Simulation summary

| Crystal | Functional | Remark | ΔE_ads from the free atom (negative = exothermic) [eV] |
|---|---|---|---|
| one adsorbed Pb atom on an Cu(100) substrate | RPBE | the same calculation in r2SCAN+rVV10 missed its lab check on metal adatoms | -2.861 |